1. AcPtI, neutral I-on-Pt antisite in a sheet, 24-atom cell: GGA-PBEsol (remark: doubtful) work function 4.29 eV
2. Ti5Ru4Cu [P4/m], (110) surface, 14.4 Å film: HSE06 work function 3.81 eV
3. TaW$_2$S$_6$ [Cm], two-dimensional (2D) nanosheet, 2 layers: rVV10 work function 5.85 eV
4. Au4ZnGe [Fddd], (010) surface, 8.9 Å film: HSEsol work function 5.01 eV
5. ScRuPtSn [I-4m2], (100) surface, 6.4 Å film: vdW-DF3-opt1 work function 4.25 eV
6. LaZnSi(11$\bar{2}$0) surface [P6$_3$/mmc], 4.2 Å film: r²SCAN work function 3.27 eV
7. Sr$_4$YTe$_5$(110) surface [I4/m], 7.2 Å film: GGA-PBEsol work function 2.30 eV
8. SrMg4 [I4/m], (001) surface, 10.6 Å film: HSE06 work function 3.33 eV
9. Co4Ni [Immm], (001) surface, 6.1 Å film: GGA-PBEsol work function 4.58 eV
10. Au$_9$Sn(100) surface [C2/m], 18.6 Å film: LDA work function 5.09 eV
11. Hf$_2$TiSe$_2$Te$_4$, two-dimensional (2D) nanosheet: r²SCAN+D3(BJ)-ATM work function 5.06 eV
12. ScRu$_4$Sn$_6$(001) surface [I$\bar{4}$2m], 14.6 Å film: HSE06 work function 4.75 eV
13. Y$_4$RuNi$_3$(110) surface [P4/mmm], 9.5 Å film: HSE06 work function 3.25 eV
14. Ba$_2$SrPd(010) surface [Immm], 12.1 Å film: r²SCAN+SOC work function 2.27 eV
15. Ba$_5$Ca(10$\bar{1}$0) surface [P$\bar{6}$2m], 6.4 Å film: r²SCAN (remark: doubtful: the cells may differ in a second way, such as a distortion that only some of them made, so their differences needn't come from the stated change) work function 2.35 eV
16. Ca$_2$Zn$_3$Al(10$\bar{1}$0) surface [P6$_3$/mmc], 4.8 Å film: GGA-PBEsol work function 2.91 eV
17. Sc$_4$SiPS$_2$(100) surface [I$\bar{4}$m2], 7.9 Å film: r²SCAN work function 3.55 eV
18. ordered ScTe$_{0.5}$Se$_{0.5}$(11$\bar{2}$0) surface [P$\bar{6}$m2], 7.7 Å film: r²SCAN+SOC work function 3.38 eV
19. TiPdZn$_2$(110) surface [F$\bar{4}$3m], 6.5 Å film: HSE06 work function 4.22 eV
20. V7Sn [I4/mmm], (100) surface, 10.6 Å film: r²SCAN+SOC work function 4.57 eV
21. Ba6Sr2Pd [Fm-3m], (111) surface, 7.2 Å film: r²SCAN work function 2.20 eV
22. UPdSn [P63/mmc], (10-10) surface, 17.0 Å film: PBEsol+D3(BJ) work function 4.70 eV
23. SnGe3 [R-3], (10-10) surface, 9.0 Å film: GGA-PBEsol work function 4.41 eV
24. Ni$_2$CuIn$_2$, (11$\bar{2}$0)-cut slab, about 8 Å thick (on the ordered crystal's own axes), with Al for the outermost In: HISS work function 4.44 eV
25. Ca$_4$In$_3$(11$\bar{2}$0) surface [R$\bar{3}$], 14.5 Å film: HSE06 work function 2.92 eV
26. SrCuNiP2 [I-4m2], (100) surface, 12.0 Å film: rMS-RPBEl work function 3.20 eV
27. Co2PtNi2 [C2/m], (001) surface, 8.1 Å film: GGA-PBEsol work function 4.33 eV
28. Sc3Zr [P4/mmm], (110) surface, 11.3 Å film: r²SCAN work function 2.96 eV
29. MgYNi$_2$Ga$_2$(10$\bar{1}$0) surface [P$\bar{3}$m1], 10.8 Å film: vdW-DF2 work function 4.70 eV
30. CaMgPt$_2$Al, (100)-cut slab, about 10 Å thick, with Ga for the outermost Al: r²SCAN work function 3.70 eV
31. Sc$_2$NbZn(110) surface [P4/mmm], 6.5 Å film: r²SCAN work function 3.54 eV
32. Zr$_3$Pt$_3$ZnAl$_2$(010) surface [Amm2], 6.1 Å film: HSE06 work function 3.71 eV